Calculated properties

compound, space group, case, theory, remark, energy of substitution [eV]
TeAsI, C2/m, "Sb substituting for As, 1 in 12", r2SCAN+D4, doubtful: it includes the strain energy of another functional's geometry, -0.38
MoP, P3m1, "Fe_Mo center, 1 in 18", DFT-r2SCAN, -, 1.42
CaAu6Si2, P4/mmm, "Cu_Au center (14-fold site), 1 in 24", PET-MAD-S 1.6 (machine-learned potential), -, 0.26
CaTi2O4, Cmcm, "Mn substituting for Ti, 1 in 12", DFT-PBEsol, -, 3.06
HfAlC2, P4/mmm, "Sn_Al center, 1 in 8", DFT-PBEsol, -, 1.43
InAl5N5As, P3m1, "Si substituting for In, 1 in 4", DFT-PBEsol, doubtful, -3.16
AuAg2, Immm, "Pd_Au center, 1 in 9", SevenNet-l3i5 (machine-learned potential), -, -0.14
TiVSn2Se8, P1, "I_Se center (site 6 of 8), 1 in 16", r2SCAN+D3(BJ), doubtful, -0.76
Ca2TeCl2, P-3m1, "Br_Te center, 1 in 6", DFT-PBEsol, -, 0.60
Hf3Pd4Ge2Si2, C2/m, "Ta_Hf center (13-fold site), 1 in 9", DFT-r2SCAN, -, 1.70
MAX-phase Ti2GaC, -, "In_Ti center, 1 in 16", PET-MAD-S 1.6 (machine-learned potential), -, 3.41
Ca2HfO4, Pbam, "Bi_Hf center, 1 in 4", r2SCAN+D3(BJ), -, 8.50
Ta3NbMo4, P4/mmm, "Hf_Nb center, 1 in 4", r2SCAN+SOC, doubtful: it includes the strain energy of another functional's geometry, 0.38
Sc3CoPd2, P4/mmm, "Fe_Co center, 1 in 4", DFT-r2SCAN, doubtful, 0.75
Cr3Mn3Te8, R-3m, "Fe_Mn center (6-fold site), 1 in 6", DFT-PBEsol, -, 0.19
L12 VCo3, -, "Ge_Co center, 1 in 24", PET-OMat-S (machine-learned potential), -, -0.23